Relaxed structures from a DFT study of Sn on Ag's site at the 1/2⟨110⟩ edge dislocation in Ag (Fm-3m)

They can include metastable forms and reference structures, such as a clean host or a free molecule. Learned potentials proposed many of the starting structures, and made any amorphous part.

The defect in the dipole's cell (Ag743Sn), relaxed in PBEsol with the first 508 atoms held:
744
Lattice="44.7243 0 0 0.0742 28.0606 2.4825 0 0 9.93" pbc="T T T"
Ag 2.851 1.278 0.74
Ag 17.828 1.309 0.727
Ag 5.831 1.37 0.713
Ag 8.823 1.406 0.7
Ag 11.834 1.407 0.698
Ag 14.84 1.382 0.706
Ag 21.371 8.113 0.733
Ag 41.619 1.02 0.801
Ag 44.594 1.149 0.772
Ag 2.205 8.219 0.763
Ag 18.615 8.267 0.823
Ag 4.942 8.344 0.886
Ag 15.89 8.344 0.969
Ag 7.666 8.354 1.034
Ag 10.408 8.318 1.119
Ag 13.159 8.323 1.093
Ag 7.291 3.689 1.427
Ag 10.323 3.689 1.405
Ag 13.361 3.683 1.412
Ag 16.388 3.652 1.448
Ag 22.384 3.413 1.539
Ag 1.283 3.509 1.516
Ag 19.396 3.549 1.497
Ag 4.277 3.631 1.471
Ag 28.517 10.221 1.529
Ag 31.339 10.193 1.513
Ag 34.165 10.188 1.512
Ag 36.99 10.206 1.524
Ag 39.812 10.262 1.542
Ag 37.128 3.201 1.586
Ag 40.073 3.27 1.574
Ag 43.03 3.377 1.551
Ag 25.702 10.288 1.553
Ag 22.903 10.407 1.585
Ag 42.62 10.367 1.566
Ag 0.684 10.513 1.605
Ag 20.121 10.562 1.635
Ag 3.462 10.659 1.667
Ag 6.243 10.733 1.748
Ag 17.342 10.686 1.708
Ag 42.49 17.479 1.653
Ag 0.55 17.631 1.697
Ag 3.353 17.748 1.724
Ag 6.171 17.817 1.743
Ag 14.646 17.824 1.748
Ag 17.464 17.769 1.726
Ag 9.02 10.729 1.817
Ag 11.79 10.718 1.832
Ag 14.562 10.723 1.789
Ag 8.997 17.844 1.758
Ag 11.822 17.844 1.761
Ag 8.808 5.973 2.09
Ag 11.844 5.965 2.076
Ag 14.892 5.957 2.115
Ag 17.975 5.896 2.209
Ag 5.738 5.956 2.161
Ag 41.464 5.625 2.344
Ag 23.972 5.651 2.331
Ag 44.409 5.737 2.311
Ag 21.005 5.773 2.288
Ag 2.676 5.865 2.253
Ag 29.819 5.511 2.363
Ag 32.726 5.492 2.366
Ag 35.631 5.503 2.367
Ag 38.542 5.545 2.361
Ag 26.904 5.562 2.354
Ag 38.371 12.588 2.378
Ag 41.173 12.672 2.41
Ag 43.964 12.809 2.443
Ag 7.437 27.154 2.445
Ag 10.408 27.176 2.444
Ag 13.383 27.163 2.445
Ag 21.567 12.853 2.458
Ag 2.026 12.96 2.481
Ag 18.78 12.996 2.5
Ag 4.818 13.067 2.527
Ag 40.976 19.775 2.482
Ag 40.269 26.726 2.541
Ag 43.249 26.849 2.509
Ag 1.503 26.981 2.479
Ag 19.326 27.015 2.471
Ag 4.472 27.089 2.455
Ag 16.354 27.112 2.452
Ag 7.614 13.105 2.576
Ag 10.404 13.104 2.605
Ag 13.193 13.098 2.594
Ag 15.985 13.076 2.55
Ag 43.745 19.926 2.555
Ag 1.839 20.052 2.575
Ag 4.688 20.14 2.578
Ag 7.549 20.188 2.581
Ag 10.413 20.203 2.584
Ag 13.275 20.193 2.583
Ag 16.134 20.155 2.579
Ag 1.36 1.215 3.238
Ag 4.34 1.331 3.207
Ag 19.32 1.252 3.226
Ag 7.325 1.394 3.187
Ag 10.328 1.41 3.181
Ag 13.339 1.399 3.183
Ag 16.335 1.353 3.197
Ag 31.307 7.837 3.17
Ag 34.17 7.833 3.171
Ag 25.595 7.933 3.179
Ag 28.447 7.867 3.174
Ag 37.033 7.854 3.174
Ag 39.893 7.911 3.177
Ag 22.768 8.042 3.195
Ag 42.737 8.008 3.181
Ag 0.821 8.142 3.21
Ag 39.749 14.986 3.238
Ag 40.134 0.966 3.295
Ag 43.105 1.082 3.269
Ag 19.987 8.192 3.252
Ag 3.578 8.291 3.299
Ag 42.539 15.107 3.282
Ag 0.601 15.26 3.319
Ag 20.211 15.298 3.324
Ag 17.251 8.322 3.375
Ag 6.304 8.363 3.445
Ag 3.395 15.386 3.351
Ag 17.415 15.407 3.36
Ag 6.198 15.457 3.383
Ag 9.004 15.478 3.409
Ag 11.808 15.476 3.415
Ag 14.612 15.46 3.395
Ag 0.195 22.325 3.434
Ag 3.134 22.431 3.405
Ag 6.052 22.502 3.391
Ag 8.961 22.537 3.387
Ag 11.866 22.54 3.388
Ag 14.774 22.515 3.392
Ag 17.692 22.455 3.404
Ag 14.527 8.338 3.522
Ag 41.941 22.197 3.485
Ag 9.034 8.334 3.572
Ag 11.785 8.315 3.603
Ag 5.781 3.67 3.93
Ag 8.806 3.692 3.894
Ag 11.843 3.686 3.887
Ag 14.876 3.675 3.91
Ag 41.549 3.32 4.047
Ag 44.516 3.442 4.017
Ag 20.892 3.481 4.002
Ag 2.778 3.575 3.977
Ag 17.894 3.609 3.955
Ag 27.108 10.249 4.022
Ag 29.928 10.204 4.002
Ag 32.752 10.188 3.993
Ag 35.578 10.193 3.999
Ag 38.402 10.228 4.015
Ag 24.3 10.341 4.05
Ag 41.218 10.309 4.035
Ag 38.599 3.23 4.064
Ag 44.016 10.436 4.065
Ag 21.511 10.482 4.09
Ag 2.073 10.59 4.115
Ag 41.101 17.405 4.104
Ag 18.733 10.634 4.151
Ag 4.852 10.708 4.189
Ag 15.952 10.715 4.233
Ag 43.88 17.557 4.16
Ag 1.949 17.695 4.195
Ag 18.868 17.723 4.195
Ag 4.76 17.789 4.216
Ag 7.584 17.835 4.234
Ag 10.41 17.846 4.244
Ag 13.234 17.837 4.239
Ag 16.056 17.802 4.22
Ag 43.327 24.556 4.23
Ag 1.575 24.684 4.197
Ag 4.529 24.784 4.176
Ag 7.472 24.844 4.168
Ag 16.298 24.805 4.175
Ag 10.412 24.866 4.168
Ag 13.353 24.854 4.169
Ag 7.633 10.738 4.27
Ag 10.406 10.721 4.314
Ag 13.175 10.72 4.3
Ag 16.433 5.937 4.64
Ag 7.278 5.972 4.6
Ag 10.327 5.968 4.559
Ag 13.363 5.963 4.571
Ag 19.499 5.839 4.736
Ag 4.199 5.92 4.693
Ag 28.363 5.532 4.842
Ag 31.273 5.498 4.847
Ag 34.178 5.494 4.849
Ag 37.086 5.52 4.848
Ag 25.441 5.602 4.827
Ag 40.001 5.581 4.837
Ag 22.495 5.708 4.795
Ag 42.932 5.678 4.812
Ag 1.173 5.801 4.769
Ag 36.968 12.568 4.845
Ag 39.773 12.623 4.877
Ag 42.57 12.736 4.909
Ag 22.96 12.776 4.922
Ag 0.633 12.886 4.944
Ag 2.988 27.04 4.948
Ag 5.954 27.127 4.931
Ag 14.869 27.143 4.93
Ag 17.839 27.069 4.942
Ag 8.922 27.17 4.926
Ag 11.896 27.174 4.927
Ag 20.174 12.93 4.96
Ag 3.421 13.022 4.986
Ag 17.383 13.045 5.007
Ag 6.216 13.094 5.035
Ag 42.354 19.851 5.01
Ag 41.759 26.784 5.008
Ag 44.739 26.916 4.976
Ag 9.01 13.107 5.078
Ag 11.798 13.101 5.087
Ag 14.588 13.092 5.058
Ag 0.425 19.994 5.052
Ag 3.261 20.101 5.06
Ag 17.561 20.123 5.059
Ag 6.118 20.168 5.062
Ag 8.981 20.199 5.065
Ag 11.844 20.201 5.067
Ag 14.705 20.178 5.064
Ag 44.594 1.149 5.736
Ag 2.851 1.278 5.705
Ag 17.828 1.309 5.692
Ag 5.831 1.37 5.678
Ag 8.823 1.406 5.665
Ag 11.834 1.407 5.663
Ag 14.84 1.382 5.671
Ag 29.877 7.848 5.654
Ag 32.739 7.832 5.652
Ag 35.602 7.84 5.655
Ag 27.019 7.895 5.659
Ag 38.464 7.878 5.658
Ag 24.177 7.982 5.667
Ag 41.318 7.954 5.66
Ag 21.371 8.113 5.698
Ag 44.147 8.07 5.673
Ag 2.206 8.219 5.728
Ag 41.145 15.039 5.744
Ag 41.619 1.02 5.766
Ag 18.615 8.267 5.788
Ag 43.932 15.184 5.784
Ag 1.997 15.329 5.818
Ag 4.796 15.429 5.849
Ag 18.814 15.36 5.824
Ag 4.942 8.344 5.851
Ag 15.89 8.344 5.934
Ag 16.013 15.44 5.86
Ag 7.601 15.472 5.88
Ag 10.407 15.479 5.898
Ag 13.21 15.471 5.89
Ag 43.437 22.262 5.939
Ag 1.668 22.382 5.9
Ag 4.594 22.471 5.879
Ag 7.507 22.523 5.871
Ag 10.414 22.542 5.87
Ag 13.32 22.531 5.872
Ag 16.231 22.489 5.879
Ag 7.666 8.354 5.999
Ag 10.408 8.318 6.084
Ag 13.159 8.323 6.058
Ag 4.277 3.631 6.436
Ag 7.291 3.689 6.392
Ag 10.324 3.689 6.37
Ag 13.361 3.683 6.378
Ag 16.388 3.652 6.413
Ag 40.073 3.27 6.54
Ag 22.384 3.413 6.504
Ag 43.03 3.377 6.516
Ag 1.283 3.509 6.481
Ag 19.396 3.549 6.462
Ag 28.517 10.221 6.494
Ag 31.34 10.193 6.478
Ag 34.165 10.188 6.477
Ag 36.99 10.206 6.489
Ag 25.702 10.289 6.518
Ag 39.812 10.262 6.507
Ag 42.62 10.367 6.531
Ag 37.128 3.201 6.55
Ag 22.903 10.407 6.55
Ag 0.684 10.512 6.57
Ag 20.121 10.562 6.6
Ag 3.462 10.659 6.632
Ag 42.49 17.479 6.618
Ag 8.942 24.859 6.65
Ag 6.243 10.733 6.713
Ag 17.343 10.687 6.673
Ag 0.55 17.631 6.662
Ag 3.353 17.748 6.689
Ag 6.171 17.817 6.708
Ag 8.997 17.844 6.723
Ag 11.822 17.844 6.725
Ag 14.646 17.824 6.713
Ag 17.464 17.769 6.691
Ag 41.834 24.489 6.733
Ag 0.092 24.622 6.695
Ag 3.054 24.738 6.667
Ag 6.001 24.819 6.653
Ag 14.825 24.834 6.654
Ag 17.773 24.765 6.664
Ag 11.883 24.864 6.651
Ag 9.02 10.73 6.781
Ag 11.79 10.718 6.797
Ag 14.563 10.723 6.754
Ag 11.843 5.965 7.041
Ag 5.738 5.956 7.126
Ag 8.807 5.973 7.055
Ag 14.893 5.957 7.08
Ag 2.676 5.865 7.218
Ag 17.974 5.896 7.174
Ag 29.819 5.511 7.328
Ag 32.726 5.492 7.331
Ag 35.631 5.503 7.332
Ag 38.542 5.546 7.326
Ag 26.904 5.562 7.319
Ag 41.464 5.625 7.309
Ag 23.972 5.651 7.296
Ag 44.409 5.737 7.276
Ag 21.005 5.773 7.252
Ag 38.371 12.589 7.343
Ag 41.173 12.673 7.375
Ag 43.964 12.809 7.408
Ag 21.567 12.853 7.423
Ag 2.026 12.96 7.446
Ag 40.976 19.775 7.447
Ag 1.503 26.981 7.444
Ag 19.326 27.015 7.436
Ag 4.472 27.089 7.42
Ag 16.354 27.112 7.416
Ag 7.437 27.154 7.41
Ag 10.408 27.176 7.409
Ag 13.383 27.163 7.411
Ag 18.78 12.996 7.465
Ag 4.818 13.067 7.492
Ag 7.614 13.105 7.541
Ag 15.985 13.076 7.515
Ag 43.745 19.926 7.52
Ag 1.839 20.052 7.54
Ag 4.688 20.14 7.543
Ag 7.549 20.188 7.546
Ag 10.413 20.203 7.549
Ag 13.275 20.193 7.548
Ag 16.134 20.155 7.544
Ag 40.269 26.726 7.506
Ag 43.249 26.849 7.474
Ag 10.404 13.104 7.57
Ag 13.192 13.098 7.559
Ag 10.327 1.41 8.146
Ag 13.339 1.398 8.148
Ag 31.307 7.837 8.135
Ag 34.17 7.833 8.136
Ag 25.595 7.933 8.144
Ag 28.447 7.867 8.139
Ag 37.033 7.854 8.139
Ag 39.893 7.911 8.141
Ag 42.737 8.008 8.146
Ag 43.105 1.082 8.234
Ag 1.36 1.215 8.203
Ag 4.34 1.331 8.172
Ag 19.32 1.252 8.191
Ag 7.325 1.394 8.152
Ag 16.335 1.353 8.162
Ag 22.768 8.043 8.16
Ag 0.821 8.142 8.175
Ag 19.987 8.192 8.217
Ag 39.749 14.986 8.203
Ag 42.539 15.107 8.247
Ag 40.134 0.966 8.26
Ag 3.578 8.291 8.264
Ag 17.251 8.322 8.34
Ag 0.601 15.26 8.284
Ag 20.211 15.298 8.289
Ag 3.395 15.386 8.316
Ag 17.414 15.407 8.325
Ag 6.198 15.457 8.348
Ag 6.304 8.363 8.41
Ag 9.004 15.478 8.374
Ag 11.808 15.476 8.38
Ag 14.612 15.46 8.36
Ag 41.941 22.198 8.45
Ag 0.196 22.325 8.399
Ag 3.134 22.43 8.37
Ag 6.052 22.502 8.356
Ag 8.961 22.537 8.352
Ag 11.866 22.54 8.353
Ag 14.774 22.515 8.357
Ag 17.692 22.455 8.369
Ag 9.034 8.333 8.537
Ag 14.527 8.338 8.487
Ag 11.785 8.315 8.568
Ag 2.778 3.575 8.942
Ag 17.894 3.609 8.92
Ag 5.782 3.67 8.895
Ag 8.805 3.692 8.86
Ag 11.843 3.686 8.852
Ag 14.877 3.675 8.874
Ag 38.599 3.23 9.029
Ag 41.55 3.319 9.012
Ag 44.516 3.442 8.982
Ag 20.893 3.481 8.967
Ag 27.108 10.249 8.987
Ag 29.928 10.204 8.967
Ag 32.752 10.188 8.958
Ag 35.578 10.193 8.964
Ag 38.402 10.228 8.98
Ag 24.3 10.341 9.015
Ag 41.218 10.309 9
Ag 44.016 10.436 9.03
Ag 21.51 10.483 9.055
Ag 2.073 10.59 9.08
Ag 18.732 10.634 9.116
Ag 41.101 17.405 9.068
Ag 43.88 17.557 9.124
Ag 4.529 24.783 9.141
Ag 7.472 24.844 9.133
Ag 16.298 24.805 9.14
Ag 10.413 24.866 9.133
Ag 13.353 24.854 9.134
Ag 4.852 10.708 9.154
Ag 7.633 10.737 9.235
Ag 15.952 10.715 9.198
Ag 1.949 17.695 9.159
Ag 18.868 17.723 9.159
Ag 4.761 17.789 9.18
Ag 7.584 17.835 9.198
Ag 10.41 17.847 9.208
Ag 13.234 17.837 9.203
Ag 16.056 17.802 9.184
Ag 43.327 24.556 9.195
Ag 1.575 24.684 9.162
Ag 10.405 10.721 9.279
Ag 13.175 10.721 9.265
Ag 10.328 5.968 9.524
Ag 13.363 5.963 9.535
Ag 16.434 5.937 9.606
Ag 7.278 5.973 9.566
Ag 1.173 5.801 9.734
Ag 19.5 5.839 9.701
Ag 4.199 5.92 9.658
Ag 28.363 5.532 9.807
Ag 31.273 5.498 9.812
Ag 34.178 5.494 9.814
Ag 37.086 5.52 9.813
Ag 25.441 5.602 9.792
Ag 40.001 5.581 9.802
Ag 22.495 5.708 9.76
Ag 42.932 5.678 9.777
Ag 36.968 12.568 9.81
Ag 39.773 12.623 9.842
Ag 42.57 12.736 9.874
Ag 22.961 12.776 9.887
Ag 0.633 12.886 9.909
Ag 20.174 12.93 9.925
Ag 44.739 26.916 9.94
Ag 2.988 27.04 9.912
Ag 5.954 27.127 9.895
Ag 14.869 27.143 9.894
Ag 17.839 27.069 9.906
Ag 8.921 27.17 9.89
Ag 11.896 27.174 9.892
Ag 3.421 13.022 9.951
Ag 17.383 13.045 9.972
Ag 6.216 13.094 10
Ag 9.01 13.106 10.043
Ag 14.588 13.092 10.023
Ag 42.354 19.851 9.974
Ag 0.425 19.994 10.016
Ag 3.261 20.101 10.024
Ag 17.561 20.123 10.023
Ag 6.118 20.168 10.026
Ag 8.981 20.199 10.029
Ag 11.844 20.201 10.031
Ag 14.705 20.178 10.028
Ag 41.759 26.784 9.972
Ag 11.798 13.101 10.052
Ag 29.877 7.848 10.619
Ag 32.739 7.832 10.617
Ag 35.602 7.84 10.62
Ag 27.019 7.895 10.624
Ag 38.464 7.878 10.623
Ag 24.177 7.982 10.632
Ag 41.318 7.954 10.625
Ag 44.147 8.07 10.638
Ag 41.145 15.039 10.708
Ag 43.932 15.184 10.748
Ag 1.997 15.329 10.782
Ag 4.796 15.429 10.813
Ag 16.014 15.439 10.824
Ag 18.814 15.36 10.788
Ag 7.601 15.472 10.844
Ag 4.595 22.471 10.843
Ag 7.507 22.523 10.835
Ag 10.414 22.542 10.834
Ag 13.32 22.531 10.836
Ag 16.231 22.489 10.843
Ag 10.406 15.479 10.862
Ag 13.21 15.471 10.854
Ag 43.437 22.262 10.903
Ag 1.668 22.382 10.864
Ag 3.054 24.739 11.631
Ag 6.002 24.819 11.617
Ag 14.825 24.834 11.618
Ag 17.773 24.765 11.628
Ag 8.943 24.859 11.614
Ag 11.883 24.864 11.615
Ag 41.834 24.489 11.697
Ag 0.092 24.622 11.659
Ag 26.769 0.949 0.808
Ag 29.737 0.882 0.815
Ag 32.708 0.859 0.819
Ag 35.684 0.872 0.826
Ag 38.652 0.924 0.821
Ag 23.794 1.056 0.79
Ag 20.811 1.189 0.76
Ag 28.305 3.217 1.578
Ag 31.247 3.176 1.583
Ag 34.186 3.171 1.585
Ag 25.354 3.297 1.565
Ag 39.713 17.345 1.584
Ag 25.83 17.367 1.591
Ag 23.056 17.52 1.655
Ag 20.269 17.664 1.696
Ag 30.037 19.675 2.205
Ag 32.785 19.71 2.151
Ag 35.526 19.686 2.212
Ag 32.762 12.552 2.339
Ag 38.249 19.675 2.349
Ag 27.154 12.607 2.387
Ag 29.958 12.563 2.355
Ag 35.566 12.556 2.35
Ag 24.356 12.706 2.422
Ag 27.3 19.676 2.356
Ag 24.575 19.814 2.49
Ag 28.271 26.666 2.545
Ag 25.284 26.762 2.526
Ag 22.301 26.89 2.5
Ag 21.801 19.961 2.552
Ag 18.982 20.078 2.571
Ag 31.273 26.624 2.557
Ag 34.288 26.626 2.565
Ag 37.289 26.651 2.564
Ag 28.582 14.938 3.197
Ag 31.375 14.924 3.158
Ag 34.163 14.924 3.154
Ag 36.955 14.93 3.188
Ag 25.787 15.009 3.247
Ag 28.255 0.908 3.295
Ag 31.22 0.864 3.299
Ag 34.199 0.863 3.306
Ag 37.17 0.894 3.308
Ag 25.281 0.999 3.284
Ag 22.302 1.123 3.259
Ag 22.998 15.147 3.287
Ag 20.621 22.358 3.426
Ag 26.561 22.113 3.533
Ag 23.58 22.235 3.47
Ag 38.901 22.092 3.568
Sn 29.724 22.077 3.654
Ag 32.837 22.062 3.682
Ag 35.836 22.059 3.652
Ag 32.776 17.306 3.924
Ag 23.872 3.352 4.036
Ag 27.222 17.32 4.036
Ag 30.004 17.293 3.958
Ag 35.547 17.294 3.951
Ag 38.324 17.307 4.026
Ag 29.777 3.191 4.064
Ag 32.715 3.168 4.066
Ag 35.656 3.182 4.068
Ag 26.832 3.25 4.056
Ag 24.443 17.439 4.108
Ag 21.664 17.595 4.16
Ag 22.213 24.597 4.219
Ag 19.248 24.717 4.192
Ag 34.318 24.35 4.343
Ag 28.178 24.379 4.3
Ag 31.298 24.356 4.342
Ag 37.335 24.354 4.317
Ag 40.34 24.428 4.273
Ag 25.191 24.469 4.259
Ag 31.416 19.688 4.662
Ag 34.16 19.7 4.655
Ag 31.36 12.556 4.827
Ag 34.163 12.553 4.824
Ag 28.663 19.653 4.774
Ag 36.891 19.669 4.758
Ag 25.754 12.649 4.888
Ag 28.556 12.579 4.854
Ag 25.94 19.735 4.918
Ag 39.612 19.71 4.904
Ag 23.193 19.888 5.011
Ag 20.396 20.024 5.047
Ag 29.77 26.635 5.029
Ag 32.789 26.63 5.046
Ag 26.772 26.712 5.021
Ag 38.782 26.682 5.037
Ag 23.788 26.825 4.998
Ag 20.811 26.956 4.967
Ag 35.797 26.637 5.051
Ag 32.767 14.927 5.633
Ag 35.558 14.923 5.65
Ag 20.81 1.189 5.726
Ag 29.979 14.931 5.656
Ag 38.352 14.949 5.695
Ag 27.185 14.967 5.705
Ag 26.77 0.945 5.772
Ag 29.737 0.877 5.781
Ag 32.708 0.856 5.784
Ag 35.686 0.874 5.791
Ag 38.653 0.924 5.786
Ag 23.793 1.057 5.755
Ag 24.392 15.072 5.75
Ag 21.606 15.225 5.789
Ag 22.098 22.298 5.928
Ag 19.152 22.41 5.895
Ag 40.431 22.137 6.004
Ag 25.092 22.171 5.99
Ag 28.148 22.078 6.11
Ag 37.363 22.065 6.099
Ag 31.304 22.063 6.191
Ag 34.315 22.061 6.161
Ag 31.389 17.308 6.418
Ag 34.159 17.302 6.413
Ag 28.306 3.214 6.543
Ag 31.246 3.173 6.547
Ag 34.185 3.169 6.549
Ag 25.355 3.295 6.529
Ag 28.615 17.303 6.479
Ag 36.933 17.294 6.467
Ag 39.713 17.345 6.549
Ag 25.833 17.369 6.558
Ag 23.057 17.519 6.619
Ag 20.269 17.664 6.661
Ag 23.701 24.529 6.72
Ag 20.729 24.658 6.687
Ag 29.738 24.346 6.801
Ag 35.828 24.345 6.816
Ag 26.697 24.411 6.763
Ag 32.8 24.351 6.83
Ag 38.839 24.38 6.779
Ag 32.784 19.71 7.123
Ag 30.034 19.695 7.182
Ag 35.528 19.685 7.178
Ag 29.958 12.566 7.321
Ag 32.761 12.554 7.305
Ag 35.566 12.556 7.315
Ag 27.304 19.684 7.329
Ag 38.25 19.674 7.314
Ag 27.155 12.609 7.353
Ag 24.356 12.706 7.387
Ag 24.573 19.811 7.456
Ag 21.8 19.961 7.517
Ag 18.981 20.078 7.537
Ag 31.274 26.625 7.516
Ag 34.295 26.63 7.533
Ag 28.273 26.664 7.504
Ag 37.291 26.652 7.529
Ag 25.282 26.762 7.492
Ag 22.3 26.89 7.466
Ag 31.374 14.93 8.122
Ag 34.163 14.923 8.119
Ag 25.285 0.995 8.247
Ag 22.303 1.121 8.224
Ag 28.583 14.944 8.162
Ag 36.955 14.931 8.153
Ag 25.787 15.01 8.211
Ag 28.254 0.906 8.262
Ag 31.221 0.861 8.266
Ag 34.195 0.859 8.269
Ag 37.169 0.892 8.273
Ag 22.999 15.148 8.253
Ag 23.584 22.234 8.433
Ag 20.62 22.358 8.391
Ag 26.613 22.117 8.512
Ag 38.903 22.092 8.533
Ag 29.726 22.068 8.619
Ag 35.833 22.058 8.616
Ag 32.798 22.065 8.652
Ag 30.004 17.302 8.925
Ag 32.776 17.306 8.89
Ag 35.545 17.295 8.917
Ag 29.777 3.191 9.027
Ag 32.715 3.168 9.03
Ag 35.656 3.181 9.033
Ag 26.832 3.251 9.019
Ag 23.873 3.35 9
Ag 27.223 17.323 9.002
Ag 38.323 17.308 8.99
Ag 24.445 17.441 9.074
Ag 21.665 17.595 9.125
Ag 28.213 24.367 9.25
Ag 40.339 24.428 9.238
Ag 25.197 24.464 9.218
Ag 22.213 24.595 9.185
Ag 19.248 24.717 9.157
Ag 31.262 24.343 9.286
Ag 34.312 24.344 9.304
Ag 37.335 24.353 9.283
Ag 31.406 19.705 9.612
Ag 34.157 19.703 9.616
Ag 28.671 19.674 9.725
Ag 36.889 19.67 9.723
Ag 28.556 12.581 9.818
Ag 31.36 12.558 9.792
Ag 34.163 12.552 9.789
Ag 25.754 12.649 9.853
Ag 25.946 19.741 9.879
Ag 39.611 19.711 9.868
Ag 20.811 26.955 9.932
Ag 23.195 19.888 9.976
Ag 20.397 20.024 10.012
Ag 29.77 26.637 9.994
Ag 32.779 26.622 10.006
Ag 35.792 26.633 10.016
Ag 26.78 26.705 9.98
Ag 38.781 26.682 10.002
Ag 23.793 26.822 9.962
Ag 29.98 14.931 10.622
Ag 32.769 14.926 10.598
Ag 35.559 14.923 10.614
Ag 38.353 14.949 10.66
Ag 27.185 14.966 10.67
Ag 24.391 15.071 10.714
Ag 21.606 15.226 10.754
Ag 25.081 22.171 10.943
Ag 22.097 22.298 10.89
Ag 19.152 22.41 10.86
Ag 28.122 22.082 11.013
Ag 40.432 22.137 10.969
Ag 31.285 22.066 11.096
Ag 34.316 22.061 11.117
Ag 37.364 22.066 11.061
Ag 28.614 17.301 11.442
Ag 31.392 17.305 11.382
Ag 34.162 17.301 11.378
Ag 36.934 17.293 11.433
Ag 26.692 24.411 11.715
Ag 29.728 24.357 11.734
Ag 38.84 24.38 11.744
Ag 23.702 24.529 11.684
Ag 20.728 24.658 11.652
Ag 32.793 24.346 11.779
Ag 35.825 24.343 11.78
